Calculated properties

Q: What does rev-vdW-DF2 give for AgC2Se2O6F6 (P-1)?
A: The electronic density of states near the Fermi level (within about 0.4 eV) is 0.162 states/eV per atom.

Q: What does LAK give for MnGaGe (P4/nmm) (FM ordering)?
A: The electronic density of states near the Fermi level (within about 0.4 eV) is 0.413 states/eV per atom, the spin polarization near EF is -25.26 % and the maximum spin magnetic moment on a single atom is 3.447 Bohr magnetons.
Experiment gives MnGaGe (Cu2Sb type, P4/nmm) an ordered moment of 1.66 μB (for Mn, M(I) site).

Q: What does rVV10 give for NbVB2 (Amm2)?
A: The electronic density of states near the Fermi level (within about 0.4 eV) is 0.305 states/eV per atom.

Task: estimate the hybrid DFT (HSE06) result for Rh3Ni3Cu2Al8 (P4/mmm).
Answer: electronic density of states near the Fermi level (within about 0.4 eV) 0.275 states/eV per atom

Q: What does HISS give for Fe7GaAl4 (P-3m1)?
A: The electronic density of states near the Fermi level (within about 0.4 eV) is 0.243 states/eV per atom, the spin polarization near EF is -28.99 % and the maximum spin magnetic moment on a single atom is 2.974 Bohr magnetons.

Q: What does TASK give for Nb3SnS5Se3 (P3m1) (at a pressure of 2 GPa)?
A: The electronic density of states near the Fermi level (within about 0.4 eV) is 0.452 states/eV per atom.

Q: What does hybrid DFT (HSE06) give for FePd3Pt5 (Imm2) (NSP calculation)?
A: The electronic density of states near the Fermi level (within about 0.4 eV) is 0.809 states/eV per atom and the relative energy vs. the run started from ferromagnetic order is 3629 meV per Fe atom.

Task: estimate the DFT-PBEsol result for BaNb5O8 (P4/m) (biaxial ε∥ = +1.5%, (001) plane).
Answer: electronic density of states near the Fermi level (within about 0.4 eV) 0.201 states/eV per atom, energy difference ΔE with respect to the unstrained lattice 7.098 meV atom⁻¹ and avg. in-plane stress (+ = tension) 5.707 GPa